Simulation summary

lithium barium antimonide LiBaSb (space group P63/mmc, no. 194) / r2SCAN+rVV10 / magnetic moment per atom 0.00 μB/atom
O6PtTeZn (space group P312, no. 149) / r²SCAN / crystallographic density D_x 7.91 g/cm3 / decomposition energy (negative if stable) 10 meV per atom / cohesive energy per atom 3.99 eV per atom
magnesium cadmium telluride MgCdTe2 (space group I-42d, no. 122) / r²SCAN / average volume per atom 34.5 A^3/atom
Al2Cu2KO12ScSi2 (space group P-1, no. 2) / r2SCAN+U / theoretical band gap 1.31 eV
intermetallic Hf3Cu4Sn4 (space group Cm, no. 8), (20-1) facet / r²SCAN / γ_surf 1.40 J m⁻²
silver cobalt selenide AgCo2Se4 (space group Fd-3m, no. 227) / r2SCAN+rVV10 / crystallographic density D_x 6.82 g/cm3 / decomposition energy (negative if stable) 20 meV per atom / cohesive energy per atom 3.71 eV per atom / Fermi-level density of states 0.45 per eV per atom
manganese platinum antimonide Mn5Pt5Sb4 (space group I-4, no. 82) / r²SCAN (remark: the magnetic order is undecided) / site magnetic moment (max.) 4.26 μB / saturation magnetization 0.00 T / spin polarization ratio at the Fermi energy (absolute value) 0.00 % / magnetic energy difference ΔE = E_other − E_FM (lowest-energy other order) -4 meV per magnetic atom
Ba8Ti3Ta4O24 (space group P-3m1) / r²SCAN / crystallographic density D_x 7.28 g/cm3 / decomposition energy (negative if stable) 8 meV per atom / cohesive energy per atom 6.69 eV per atom